Calculated properties

Within PBEsol on HSE06 geometries, a titanium interstitial defect (Tiᵢ) in monoclinic HfO₂ (charge +3, spin 1/2, about C1 symmetry, nucleus: Ti with 6 O at 1.89 to 2.67 Å and 2 Hf at 2.57 to 2.69 Å, part of the defect and with the most spin) (remark: transition-metal guests' couplings missed their lab check; much of the isotropic part may be the PAW potential's error; the orbital term is left out, and may be large) is found to have an isotropic ⁴⁷Ti hyperfine coupling a of 6.74 MHz.
Substitutional nitrogen on the oxygen site (N_{O}) in anatase O₂Ti (charge +2, spin 1/2, about Cs symmetry, nucleus: Ti with 5 O at 1.84 to 2.09 Å and 1 N at 1.97 Å, 1.97 Å from the atom with the most spin) was studied in PBEsol on HSE06 geometries (remark: this charge is never the stable one), where its isotropic ⁴⁷Ti hyperfine coupling a equals 3.70 MHz, its axial ⁴⁷Ti hyperfine coupling b (A∥ = a + 2b) equals 0.22 MHz, its quadrupole coupling eQVzz/h of ⁴⁷Ti equals 30.9 MHz and its net spin on the atom (in its Voronoi cell) equals -0.012 electrons.
The titanium–hydrogen complex (Ti_{Si}–Hᵢ) in beta-N₄Si₃ (charge -2, spin 1/2, about Cs symmetry, nucleus: Ti with 1 H at 1.78 Å and 4 N at 1.93 to 2.07 Å, part of the defect and with the most spin) was studied in PBEsol on HSE06 geometries (remark: transition-metal guests' couplings missed their lab check; much of the isotropic part may be the PAW potential's error; the orbital term is left out, and may be large), where its isotropic ⁴⁷Ti hyperfine coupling a equals 27.4 MHz.
Within r²SCAN on HSE06 geometries, the vacancy–hydrogen complex (v_{Sr}–Hᵢ) in tetragonal O₃SrTi (charge 0, spin 1/2, about C1 symmetry, nucleus: Ti with 6 O at 1.84 to 2.10 Å, 2.06 Å from the atom with the most spin) (remark: this charge is never the stable one; some of the distortion may be the host's own; in a test radical the isotropic part was over 25% off the all-electron value) is found to have an isotropic ⁴⁷Ti hyperfine coupling a of 4.70 MHz and an axial ⁴⁷Ti hyperfine coupling b (A∥ = a + 2b) of -0.21 MHz.
Within r²SCAN on HSE06 geometries, substitutional titanium on the hafnium site (Ti_{Hf}) in ordered Hf₀.₅Zr₀.₅O₂ (#7) (polar orthorhombic phase, Hf and Zr in alternate (001) planes, charge -2, spin 1, about C1 symmetry, nucleus: Ti with 7 O at 2.15 to 2.41 Å, part of the defect and with the most spin) (remark: transition-metal guests' couplings missed their lab check; much of the isotropic part may be the PAW potential's error; the orbital term is left out, and may be large; in a test radical the isotropic part was over 25% off the all-electron value) is found to have an isotropic ⁴⁷Ti hyperfine coupling a of 19.9 MHz.
Substitutional titanium on the tin site (Ti_{Sn}) in rutile O₂Sn (#136) (charge +1, spin 1/2, about C2v symmetry, nucleus: Ti with 6 O at 1.85 to 2.21 Å, part of the defect, 2.21 Å from the atom with the most spin) was studied in PBEsol on HSE06 geometries (remark: transition-metal guests' couplings missed their lab check), where its isotropic ⁴⁷Ti hyperfine coupling a equals 1.31 MHz and its axial ⁴⁷Ti hyperfine coupling b (A∥ = a + 2b) equals -0.09 MHz.
Titanium at a substitutional site (Ti_{C}) in diamond (C) (charge -1, spin 1/2, about D2d symmetry, nucleus: Ti with 12 C at 1.85 to 2.58 Å, part of the defect and with the most spin) was studied in PBEsol on HSE06 geometries (remark: transition-metal guests' couplings missed their lab check; much of the isotropic part may be the PAW potential's error; the orbital term is left out, and may be large), where its isotropic ⁴⁷Ti hyperfine coupling a equals 13.4 MHz.
Within hybrid DFT (HSE06), Ti on Ga's site in wurtzite GaN (P63mc) (charge 0, spin 1/2, about Cs symmetry, nucleus: Ti with 4 N at 1.99 to 2.04 Å, part of the defect and with the most spin) (remark: transition-metal guests' couplings missed their lab check; much of the isotropic part may be the PAW potential's error; the orbital term is left out, and may be large) is found to have an isotropic ⁴⁷Ti hyperfine coupling a of 36.0 MHz.